Task: estimate the revPBE+D3 result for Zn2SSe (P3m1) (+3% biaxial strain in the (0001) plane, other dimensions held).
Answer: strain energy 17.35 meV atom⁻¹ and average in-plane normal stress (+ tensile, − compressive) 4.495 GPa